DFT results

At the TPSS level, Pt substituting for Ir (next to 6 Al, 2 Ir and 3 Ta) in TaIrAl in P-62m (1 in 9) shows a near-Fermi-level density of states (DOS, window half-width ≈ 0.4 eV) of 0.447 states/eV per atom. At the r2SCAN-L level, Bi at the Sb position in cubic RhGaSb in F4̄3m, no. 216 (on 1 of 8 sublattice sites) shows a near-Fermi-level density of states (DOS, window half-width ≈ 0.4 eV) of 0.404 states/eV per atom. At the PBEsol level, a neutral O interstitial in Mg2Si in P4/nmm (24-atom cell) shows a near-Fermi-level density of states (DOS, window half-width ≈ 0.4 eV) of 0.243 states/eV per atom. According to LDA, SnSi6C4Ge3 in Cm has a near-Fermi-level density of states (DOS, window half-width ≈ 0.4 eV) of 0.155 states/eV per atom.